First-principles data

Formula & Case & Functional & Remark & Result \\
\hline
the reaction SiH3N(CH3)2* → N(CH3)2* + SiH3* on Ru/Si-terminated CsCl-type RuSi(110) precovered with 2.1 tmm per nm² & 0.97 nm² cell, tmm: trimethylenemethane & harmonic transition-state theory on r2SCAN+rVV10//rev-vdW-DF2 & the same calculation in rev-vdW-DF2 missed its lab check on clean surfaces' barriers; an adsorbed state may be short-lived; it may split as it lands; the layer rearranges into a higher form than its reference, and a lower one may exist; only an estimate, as no saddle converged; may be too fast, as any rise to the separated fragments isn't counted & lg(k$_{fwd}$/s⁻¹) at 200 °C -6.4; lg(k$_{fwd}$/s⁻¹) at 300 °C -3.1; lg(k$_{fwd}$/s⁻¹) at 400 °C -0.8 \\
reaction Rh(EtCp)(cod)* → Rh(cyclo[C(CHCH3)CHCHCHCH])(cod)* + H* on Rh(211) precovered with 1.1 (EtCp) per nm² & 1.78 nm² cell, cod: 1,5-cyclooctadiene & harmonic transition-state theory on r2SCAN+rVV10//rev-vdW-DF2 & the same calculation in rev-vdW-DF2 missed its lab check on clean surfaces' barriers; an adsorbate's ring lies on the surface, and has nearly left its metal; the slab's lower magnetic state isn't used; may be too fast, as any rise to the separated fragments isn't counted & lg(k$_{fwd}$/s⁻¹) at 200 °C 8.7; lg(k$_{fwd}$/s⁻¹) at 300 °C 9.3; lg(k$_{fwd}$/s⁻¹) at 400 °C 9.7 \\
the reaction Pt(cyclo[CCHCHCHCH])* → Pt* + cyclo[CCHCHCHCH]* on Pt(111) & - & harmonic transition-state theory on RPBE//rev-vdW-DF2 & an adsorbate's ring lies on the surface, and has nearly left its metal; the saddle has no imaginary mode on a rigid slab & lg(k$_{fwd}$/s⁻¹) at 200 °C 4.2; lg(k$_{fwd}$/s⁻¹) at 300 °C 5.8; lg(k$_{fwd}$/s⁻¹) at 400 °C 6.9 \\
Al(CH$_{3}$)$_{3}$Cl(ads) → Al(CH$_{3}$)$_{2}$Cl(ads) + CH$_{3}$(ads) on Mo(321) & - & harmonic transition-state theory on RPBE//rev-vdW-DF2 & no saddle, as the path falls straight to the products; further bonds break past the saddle & lg(k$_{fwd}$/s⁻¹) at 200 °C 11.2; lg(k$_{fwd}$/s⁻¹) at 300 °C 11.3; lg(k$_{fwd}$/s⁻¹) at 400 °C 11.4; log10 of the reverse rate constant in s⁻¹ at 300 °C, per site at unit coverages -0.9 \\
the reaction IrCp(CO)2* + O* → Ir(CO)2* + cyclo[CH(O)CHCHCHCH]* on Ir(111) precovered with 7.4 O per nm² & 1.61 nm² cell & harmonic transition-state theory on RPBE//rev-vdW-DF2 & the barrier may be far too high, as the path may not begin at the reactant's lowest pose; the barrier may be too low, as DFT didn't follow the whole path; a lower path may have been missed; DFT didn't follow the whole path; may be too fast, as any rise to the separated fragments isn't counted & log₁₀(k$_{1}$/s⁻¹), forward step, per site with θ = 1 for each adsorbed reactant, T = 200 °C -16.4; log₁₀(k$_{1}$/s⁻¹), forward step, per site with θ = 1 for each adsorbed reactant, T = 300 °C -11.2; log₁₀(k$_{1}$/s⁻¹), forward step, per site with θ = 1 for each adsorbed reactant, T = 400 °C -7.6 \\
SiH$_{3}$N(CH$_{3}$)$_{2}$* → SiH$_{2}$N(CH$_{3}$)$_{2}$* + H* on Si-terminated tetragonal WSi$_{2}$(112) with 14.5 preadsorbed Si atoms/nm² & lateral cell area: 1.24 nm² & harmonic transition-state theory on r2SCAN+rVV10//rev-vdW-DF2 & the same calculation in rev-vdW-DF2 missed its lab check on clean surfaces' barriers; the search may have missed a lower arrangement of the layer; may be too fast, as any rise to the separated fragments isn't counted & lg(k$_{fwd}$/s⁻¹) at 200 °C 4.9; lg(k$_{fwd}$/s⁻¹) at 300 °C 6.3; lg(k$_{fwd}$/s⁻¹) at 400 °C 7.2; log10 of the reactive sticking coefficient at 300 °C -1.4 \\
the reaction Ru(acac)2(CO)2* → Ru(CH3C(O)CC(CH3)O)(acac)(CO)2* + H* on Al-terminated RuAl(100) precovered with 4.3 C2H5 per nm² & 1.61 nm² cell, acac: acetylacetonate & harmonic transition-state theory on optB88-vdW//rev-vdW-DF2 & the same calculation in rev-vdW-DF2 missed its lab check on clean surfaces' barriers; may be too fast, as any rise to the separated fragments isn't counted & lg(k$_{fwd}$/s⁻¹) at 200 °C 9.6; lg(k$_{fwd}$/s⁻¹) at 300 °C 10.2; lg(k$_{fwd}$/s⁻¹) at 400 °C 10.7 \\
dissociation step Co(CO)$_{3}$(NO)(ad) → Co(CO)$_{2}$(NO)(ad) + CO(ad) on Co/Si-terminated CoSi(100) precovered with 13.7 × 10¹⁴ Si atoms/cm² & lateral cell area: 1.17 nm² & harmonic transition-state theory on RPBE//rev-vdW-DF2 & an adsorbed state may be short-lived; may be too fast, as any rise to the separated fragments isn't counted & lg(k$_{fwd}$/s⁻¹) at 200 °C 9.0; lg(k$_{fwd}$/s⁻¹) at 300 °C 9.9; lg(k$_{fwd}$/s⁻¹) at 400 °C 10.4 \\